First-principles data

| Compound | Space group | Method | Reuss bulk modulus at 300 K from a machine-learning interatomic potential [GPa] |
|---|---|---|---|
| orthorhombic Y₂ScIr | Pnma | a learned potential, Reuss's bound at 300 K, on a structure that the potential relaxed and DFT didn't | 71.3 |
| cubic Lu₃MnPd₈Sn₄ | Pm-3m | a learned potential, Reuss's bound at 300 K, on a structure that the potential relaxed and DFT didn't | 126 |
| orthorhombic CuZn₃ | Pnma | a learned potential, Reuss's bound at 300 K, on a structure that the potential relaxed and DFT didn't | 91.1 |
| hexagonal LiBaSb | P6₃/mmc | PET-OMAD, Reuss's bound at 300 K (on a structure that the potential relaxed and DFT didn't) | 25 |
| Yb4Pd7Ge6 | Im-3m | a learned potential, Reuss's bound at 300 K, on a structure that the potential relaxed and DFT didn't | 101.6 |
| monoclinic MgNi₂O₄ | P2/m | PET-OMat, Reuss's bound at 300 K, on a structure that the potential relaxed and DFT didn't | 127 |
| cubic TaOsSb | F-43m | PET-OMat, Reuss's bound at 300 K (on a structure that the potential relaxed and DFT didn't) | 180 |
| LuIrC2 | Amm2 | a learned potential, Reuss's bound at 300 K, on a structure that the potential relaxed and DFT didn't | 142 |
| tetragonal Ca₂SmAlO₅ | P4mm | PET-OMat, Reuss's bound at 300 K (on a structure that the potential relaxed and DFT didn't) | 134 |
| orthorhombic ZnPdPt₂O₆ | Cmmm | PET-OMAD, Reuss's bound at 300 K (on a structure that the potential relaxed and DFT didn't) | 204 |
| La2Hg6Cd8Zn3 | R-3m | a learned potential, Reuss's bound at 300 K, on a structure that the potential relaxed and DFT didn't | 66.4 |
| trigonal MoAl₁₁ | P-31m | a learned potential, Reuss's bound at 300 K, on a structure that the potential relaxed and DFT didn't | 91.1 |